Calculated properties

Compound; Case; Functional; Remark; Result
regular O atom near the interface of Al2O3 on cation-terminated In0.5Ga0.5As(001); 0.8 Å into the amorphous Al2O3 from interface 2, the lower cation-terminated (001) face of In0.5Ga0.5As against Al2O3, total charge +1, reaction: H in a bond of the channel → H on the interface's O; HISS + transition-state theory with a kT/h prefactor; "one path at one site in one model; the bonds that change differ from those named; the products have a lower arrangement; not checked against measurements"; "log10 of the ZPE-corrected reverse rate constant in s⁻¹ at 125 °C 1.2; log10 of the ZPE-corrected reverse rate constant in s⁻¹ at 400 °C 6.2"
amorphous GaZnO_x (Ga/Zn = 2/1); O atom (bonded to 2 Ga and 1 Zn at 1.84 to 1.96 Å) (the lower in coupling of 2 such), defect-free, quenched sample 8; LAK on r²SCAN geometries; "such values missed their lab check; a learned potential made the glass"; C_Q (e²qQ/h) of ¹⁷O 2.42 MHz
gaseous CaH; name: calcium monohydride; binary-encounter-Bethe (BEB) theory on G0W0 levels//ωB97X-D3(BJ); not checked against measurements; "electron-impact total ionization cross section (TICS) at 8 eV 1.27 Å²; electron-impact total ionization cross section (TICS) at 10 eV 2.58 Å²; electron-impact total ionization cross section (TICS) at 12 eV 3.79 Å²; electron-impact total ionization cross section (TICS) at 15 eV 5.04 Å²; electron-impact total ionization cross section (TICS) at 20 eV 6.13 Å²; electron-impact total ionization cross section (TICS) at 30 eV 6.70 Å²"
m-HfO2; W_{i} center, net spin 1 μB at charge +5 and 0 μB at charge +4; r2SCAN meta-GGA; "the spin is unsure; an unsure charge correction; such energies were too low in their lab check"; "vertical optical emission energy, conduction band to defect, charge +5 before capture 2.57 eV; vertical defect-to-conduction-band transition energy, initial charge +4 4.14 eV"